Simulation summary

HfNbIr$_2$O$_8$ (space group C2/m, #12), substitutional N impurity at the O site (next to 1 Hf and 2 Ir), 6.25% N doping
functional: GGA-PBE
electronic density of states near the Fermi level (within about 0.4 eV): 0.268 states/eV per atom

Sn$_2$CGe (space group P$\bar{4}$m2, #115)
functional: r²SCAN
electronic density of states near the Fermi level (within about 0.4 eV): 0.124 states/eV per atom

TiWN$_2$ (space group P$\bar{6}$m2, #187)
functional: r2SCAN+SOC
electronic density of states near the Fermi level (within about 0.4 eV): 0.203 states/eV per atom

TiHf$_2$C$_2$N (space group I4mm, #107)
functional: r²SCAN
electronic density of states near the Fermi level (within about 0.4 eV): 0.224 states/eV per atom

HfNb$_3$Ti$_2$C$_6$ (space group C2/m, #12)
functional: AM05
electronic density of states near the Fermi level (within about 0.4 eV): 0.305 states/eV per atom

Ta3Mo3N4 (space group P4mm), P substituting for N (site 3 of 4), 25% P
functional: GGA-PBEsol
electronic density of states near the Fermi level (within about 0.4 eV): 0.437 states/eV per atom

NbSe$_2$, 2D sheet
functional: GGA-PBE
remark: doubtful
electronic density of states near the Fermi level (within about 0.4 eV): 0.711 states/eV per atom

CoPtNi (space group P3m1, #156)
functional: WC
electronic density of states near the Fermi level (within about 0.4 eV): 1.168 states/eV per atom
spin polarization P close to the Fermi level: -64.91 %
largest local spin magnetic moment μ$_{spin}$: 1.804 μB

CaMg$_4$Y (space group F$\bar{4}$3m, #216), substitutional Mn impurity at the Mg site, 1 in every 16 substituted
functional: optB88-vdW
electronic density of states near the Fermi level (within about 0.4 eV): 0.848 states/eV per atom
spin polarization P close to the Fermi level: -9.99 %
largest local spin magnetic moment μ$_{spin}$: 3.941 μB

TiMo3N4 (space group P-6m2), Sb substituting for Mo (site 2 of 2), 1 in 12
functional: r²SCAN
electronic density of states near the Fermi level (within about 0.4 eV): 0.393 states/eV per atom

Hf$_4$TiC$_2$N$_3$ (space group Cm, #8)
functional: r²SCAN
electronic density of states near the Fermi level (within about 0.4 eV): 0.245 states/eV per atom

ordered W$_{0.25}$Mo$_{0.75}$GeSi (space group P4mm, #99), neutral Si vacancy defect (next to 4 Ge, 5 Mo and 1 Si), simulation box of 24 atoms
functional: GGA-PBE
electronic density of states near the Fermi level (within about 0.4 eV): 0.415 states/eV per atom

ZrGa3 (space group I4/mmm)
functional: LAK
electronic density of states near the Fermi level (within about 0.4 eV): 0.278 states/eV per atom

PtZnGa2Al2 (space group R3m), neutral Pt-on-Zn antisite, 24-atom cell
functional: GGA-PBEsol
electronic density of states near the Fermi level (within about 0.4 eV): 0.329 states/eV per atom

Ta$_2$NbN$_3$ (space group P3, #143), substitutional W impurity at the Nb site (3-fold site), 1 in every 6 substituted
functional: GGA-PBEsol
electronic density of states near the Fermi level (within about 0.4 eV): 0.155 states/eV per atom

cubic Laves phase HfW$_2$
functional: r²SCAN
electronic density of states near the Fermi level (within about 0.4 eV): 0.408 states/eV per atom